Simulation summary

Ba2Be2O(BO3)2 (P312) | r²SCAN | E_f: -2.99 eV per atom
AuCsBrCl2 (No. 139) | HSEsol | E_f: -1.08 eV per atom
Ta3IrB3 (Cmcm) | GGA-PBE | E_f: -0.74 eV per atom
lutetium(III) oxide (No. 51) | GGA-PBE | E_f: -3.42 eV per atom; vs lab value: Lu2O3 (C-type (bcc), Ia-3): formation enthalpy -1879 kJ/mol (298.15 K)
Tl4Ge3Te8 (No. 5) | r2SCAN+rVV10 | E_f: -0.19 eV per atom
vanadium tungsten boride (VWB) (No. 63) | GGA-PBE | E_f: -0.52 eV per atom
aluminium selenide (No. 9) | r2SCANh | E_f: -1.04 eV per atom; vs lab value: formation enthalpy -566.9 kJ/mol (monoclinic, 298.15 K)
barium strontium hafnium oxide (BaSrHf2O6) (No. 121) | GGA-PBE | E_f: -3.31 eV per atom
MnVO(PO4) (P-1) | r2SCAN+U | E_f: -2.47 eV per atom
lutetium scandate (No. 62) | HSE | E_f: -3.66 eV per atom
osmium rhenium chloride (OsReCl6) (No. 162) | r2SCAN+rVV10 | E_f: -0.65 eV per atom
RbAgSe2 (P4/mbm) | HSEsol | E_f: -0.50 eV per atom
sodium barium vanadium sulfide (NaBaVS4) (No. 82) | GGA-PBE | E_f: -1.28 eV per atom
rubidium barium tantalum selenide (RbBaTaSe4) (No. 11) | GGA-PBE | E_f: -1.34 eV per atom
Y2Sc3Cu5Ge5 (R3m) | r²SCAN | E_f: -0.70 eV per atom
thorium silver silicide (ThAgSi) (No. 187) | r²SCAN | E_f: -0.48 eV per atom